First-principles data

| formula | case | method | result |
|---|---|---|---|
| rock salt ZnO with Na on 8.33% of the cation sites and Y on 8.33% of the cation sites | stress-free, one quasi-random Zn40Na4Y4O48 cell | r2SCAN+rVV10 | effective coordination number around Zn 5.8; mean bond length around Zn 2.134 angstrom; effective coordination number around Y 5.9; mean bond length around Y 2.230 angstrom; effective coordination number around Na 5.8; mean bond length around Na 2.281 angstrom |
| vacancy-compensated Al-doped zinc-blende ZnO (Al on 4.17% and vacancies on 2.08% of cation sites) | no applied stress, one SQS realization with cell contents Zn₄₅Al₂O₄₈ | r2SCAN+rVV10 | effective coordination number around Zn 4.0; mean bond length around Zn 1.964 angstrom; effective coordination number around Al 4.0; mean bond length around Al 1.778 angstrom; effective coordination number around O 3.9; mean bond length around O 1.951 angstrom |